First-principles data

With PET-OMat-S (machine-learned potential), we obtain for Pt substituting for Se (site 2 of 2) in GaSe [P-6m2] (1 in 16) (remark: doubtful: it includes the strain energy of another functional's geometry) an energy of substitution of 1.74 eV.
With r2SCAN+SOC, we obtain for aluminum substituting for zinc (Al_Zn) in BaPtZn [P6₃/mmc] (1 in 12) (remark: doubtful: it includes the strain energy of another functional's geometry) an energy of substitution of -0.23 eV.